| Compound | Space group | Theory | Result |
|---|---|---|---|
| BaMg2P2 | Pnma | r²SCAN+rVV10 | total magnetic moment per atom 0.0 Bohr magnetons per atom |
| TlAg2CuTe2 | C2/m | r²SCAN+rVV10 | ρ_calc 8.08 g/cm3; energy of cohesion 3.11 eV per atom |
| LiGeP | P63mc | r²SCAN | high-frequency relative permittivity 10.37 |
| Sc3Cu4Si4 | Immm | GGA-PBEsol | total magnetic moment per atom 0.0 Bohr magnetons per atom |